Simulation summary

Compound & Symmetry & Method & Formation energy [eV atom⁻¹] & measured \\
\hline
YScIn2N4 & I-4m2 & PET-MAD-S 1.6 (machine-learned potential) & -0.99 & - \\
BaB2GeO6 & R-3 & HSE06 & -2.50 & - \\
YPdAl5 & P4/mmm & HSE06 & -0.61 & - \\
Mg₆Zn₄CdSi & #65 & PBEsol & -0.03 & - \\
CuZnGa₂ & #63 & r2SCAN+SOC & 0.01 & - \\
Mo3Se4Te2 & P-6m2 & r2SCAN+D3(BJ) & -0.57 & - \\
Ni₃Sb & #221 & revTPSS & -0.22 & Ni3Sb (δ, Pmmn): formation enthalpy = -0.195 eV/atom \\
PbHg2S2Se & Cmc21 & r2SCAN & -0.28 & - \\